Calculated properties

crystal, system, functional, intrinsic atomic orbital (IAO) charge of the Ce atom [e], intrinsic atomic orbital charge on the maleate ligand [e], mean IAO partial charge on the H₂O ligands [e], charge of the most positive hydrogen atom in the intrinsic atomic orbital basis [e], Ce spin population
aqueous-phase [Ce(C4H2O4)(H2O)8]+, "capped square antiprismatic, doublet, ligand bound by 1 carboxyl O; ligand, in any protonation state: maleate", ωB97M-V/SMD//B3LYP-D4 with no outer waters, 1.45, -1.46, 0.13, 0.426, 1.01